| compound | space group | method | dip position in the reflection spectrum [nm] | reflectance at the dip minimum [%] |
|---|---|---|---|---|
| SrPtAl | Pbcm, #57 | r2SCAN | 690 | 46 |
| Y₂AuAl | P4/mmm, #123 | r2SCAN | 440 | 48 |
| Hf3Se4 | C2/m | r2SCAN | 480 | 22 |
| ZrMoN | P4/nmm, #129 | r2SCAN | 570 | 40 |
| PbPd₂O₄ | I4₁/a, #88 | r2SCAN | 430 | 28 |
| Y2AuZn4Al3 | P-4m2 | r2SCAN | 450 | 49 |
| TlSn₂Br₆ | C2/m, #12 | r2SCAN+rVV10 | 480 | 12 |
| SrZnGa₃ | I4mm, #107 | r2SCAN | 460 | 54 |
| Ti₃TaNi₂ | P4/mmm, #123 | r2SCAN | 530 | 48 |
| CaPt₄Au | F4̄3m, #216 | r2SCAN | 400 | 52 |
| Dy₆FeSb₂ | P6̄2m, #189 | r2SCAN+rVV10 | 460 | 35 |
| InGa₄Bi | P6/mmm, #191 | r2SCAN | 460 | 77 |
| TiRh₆Al | P4/mmm, #123 | r2SCAN | 480 | 64 |
| CaLaRh | P3m1, #156 | r2SCAN+rVV10 | 390 | 42 |
| Sr₂Ir₄AlGe₃ | P4̄m2, #115 | r2SCAN | 530 | 47 |
| LaNiPdGa | P6̄m2, #187 | r2SCAN | 670 | 48 |
| EuFe₄Al₈ | I4/mmm, #139 | r2SCAN | 510 | 45 |
| CaU₃P₄ | Cmmm, #65 | r2SCAN | 610 | 32 |
| ZrTaMoIr | F4̄3m, #216 | r2SCAN | 570 | 54 |
| CaYAgAl | F4̄3m, #216 | r2SCAN | 570 | 41 |
| ScZrIrPd | F4̄3m, #216 | r2SCAN | 440 | 30 |
| WC-type molybdenum mononitride | P6̄m2, #187 | r2SCAN | 450 | 31 |
| Zn₂Al | P3̄m1, #164 | r2SCAN | 520 | 80 |
| Sc₆MgCu₅ | Cmmm, #65 | r2SCAN | 500 | 37 |
| TlCu₃Te₃ | R3̄, #148 | r2SCAN+rVV10 | 550 | 19 |
| ScPd₅ | Cmmm, #65 | r2SCAN | 600 | 50 |
| Ca₂Zn₅Al₃ | P4̄m2, #115 | r2SCAN | 530 | 56 |
| Lu3CdN | Pm-3m | r2SCAN | 400 | 43 |
| CaYAgGe | F-43m | r2SCAN | 620 | 43 |
| Sc₆RuRh₅ | Cmmm, #65 | r2SCAN | 420 | 32 |
| Y₃Sc | Imm2, #44 | r2SCAN | 720 | 51 |
| MnAgZn₂ | Fm3̄m, #225 | r2SCAN | 510 | 36 |